Simulation summary

Q: What does ωB97M-V/SMD//B3LYP-D4 with no outer waters give for the aqueous conversion of [Sb(H3SiO4)2(OH)(H2O)] (seesaw, singlet, ligand bound by 2 O, protonated at O ×6) to [Sb(H3SiO4)2(OH)(H2O)2] (square pyramidal, singlet, ligand bound by 2 O, protonated at O ×6) (balanced by liquid water; ligand, in any protonation state: silicate) (remark: not checked against measurements)?
A: The Gibbs energy change under standard-state conditions at 25 °C is 14.4 kJ mol⁻¹.

Task: estimate the HSE result for the Al_Si–B_Si center in alpha-quartz silica (in its lowest form at each charge) (remark: the supercell may bias an open shell's anisotropy; not checked against measurements).
Answer: slope of defect formation energy vs. (001) biaxial tensile strain, charge state -1, Fermi level at VBM -1 meV/%, strain sensitivity of the defect formation energy under [100] uniaxial tensile stress, signed minimum over orientations (q = -1, Fermi level at VBM) -33 meV/% and max. dE_f/dε over orientations (uniaxial stress ∥ [100], tensile ε > 0, q = -1, E_F = E_VBM) 32 meV/%

Q: What does DD-PBE0 on HSE06 geometries give for the Ir_Al defect in aluminum nitride (AlN) (charge 0, spin 1, about C3v symmetry, nucleus: Al with 4 N at 1.88 to 1.91 Å, 3.21 Å from the atom with the most spin, mean of 3 alike)?
A: The aluminum-27 nuclear quadrupole coupling eQV_zz/h is 2.73 MHz and the Voronoi atomic spin population ρ is 0.004 electrons.

Q: What does rev-vdW-DF2//r2SCAN+rVV10 give for the etch step (*N)2(*NH)Si(OH) + H2O(g) + H2O(g) → (*N)2Si(OH)2···*NH2 + H2O(g) (H2O adding across the Si-N back bond (to *NH), with a second H2O as the proton's relay) on NH2/NH-terminated a-Si3N4 (4.3 NH2 nm⁻², 4.3 NH nm⁻²) (at the Si that starts bonded to O at 1.64, N at 1.71, N at 1.79 and N at 1.86 Å, 1.16 nm² cell) (remark: r2SCAN+rVV10 missed its lab check on barriers; a lower path may exist; its edge-sharing tetrahedra may be unusually reactive; one patch of a glass that a learned potential made; one site of one small amorphous model; other bonds change too; the surface is metastable, as it has a lower form)?
A: The E(TS) − E(adsorbed reactants) is 1.68 eV, the transition state energy E_TS referenced to the free reactants is 0.35 eV and the reverse barrier from the adsorbed products is 3.35 eV.

Q: What does r²SCAN give for a SnS-type SnSiSeTe monolayer with Si and Se on top and Sn and Te on the bottom (in a form with the polar displacement along the diagonal, on its own relaxed lattice) (remark: not checked against measurements; the gap closes away from the polar form, so it's sensitive to the k-mesh)?
A: The E_tot w.r.t. the polar form is 119.94 meV per 4-atom cell.

Task: estimate the r2SCAN+rVV10 result for the reaction H(surface) + 1/2 I2(g) → I(surface) + 1/2 H2(g) on H-capped 4H-SiC(000-1) with 1.0 H per nm² swapped for I (one H on every top C before exchange) (0.98 nm² cell) (remark: this method missed its lab check on metals; on the hexagonally stacked one of this polytype's two terraces).
Answer: mean energy change of the reaction on going from zero to this coverage 0.20 eV

Task: estimate the r2SCAN+rVV10 result for the ligand transfer F* + CH3OH → OCH3* + HF, which hands OCH3 to a top Zr atom (originally bonded to 6 F) on beta-ZrF4 (100) (1.54 nm² cell) (remark: the saddle may be that of another motion).
Answer: transition-state Bader charge of the reacting Zr atom 2.82 e, transition-state Bader charge of the reacting F atom -0.76 e, transition-state Bader charge of the reacting H atom 0.76 e and transition-state Bader charge of the reacting O atom -1.15 e

Q: What does HSE06-D3//r2SCAN+rVV10 give for Cl2 adsorbed on bare bixbyite Y2O3(111) (coverage 0.52 per nm², intact) (remark: not checked against measurements; at best metastable, as a reacted form is lower in r2SCAN+rVV10)?
A: The E_slab+ads − E_slab − E_ads,free is -0.92 eV.

Task: estimate the GGA-PBEsol result for interstitial silver diffusion in rutile germania (path: the lowest for long-range travel along one line, charge +1) (remark: a rival form or path lies close; not checked against measurements).
Answer: lowest principal value of the elastic dipole difference, saddle point minus orientation-averaged ground state (positive = expansive) -3.3 eV, intermediate principal component of the activation elastic dipole, saddle point minus orientation-averaged ground state (positive if it expands the crystal) 1.2 eV and maximum eigenvalue of the elastic dipole difference P_saddle − ⟨P_gs⟩, with ⟨ ⟩ the average over orientations (positive = expansive) 9.1 eV

Task: estimate the ωB97X-D3(BJ) result for gas-phase silyl group transfer between YCl3 and SiH2Cl2 producing Y(SiHCl2)Cl2 and HCl.
Answer: length of the newly formed H–Cl bond in the second product 1.28 Å and MBO of the newly formed H–Cl bond in product 2 0.99

Task: estimate the LAK on r2SCAN geometries result for hexagonal wurtzite-phase CdS, space group P6₃mc (No. 186), with Al on 6.25% of the Cd sites (1.2×10^21 cm^-3) (periodic array of neutral dopants, at the undoped r2SCAN+rVV10 lattice, no spin-orbit coupling) (remark: the same calculation in HSE06 missed its lab check).
Answer: rigid-band optical mass m*_opt along c of the undoped crystal at matched electron density 0.490 m₀ and optical mass tensor component normal to c for undoped host bands rigidly filled to the same electron density 0.518 m₀

Q: What does r²SCAN give for Os solute in Ni2Al3 (P-3m1) (rich limits set by the pure elements or spontaneous vacancies, ignoring other compounds) (remark: this method missed its lab check)?
A: The equilibrium activation energy Q for diffusion via Ni vacancies in the Ni-rich limit, measured from its lowest-energy site is 4.88 eV and the equilibrium E_a for Ni-vacancy-assisted diffusion from the ground-state site, Al-rich is 3.29 eV.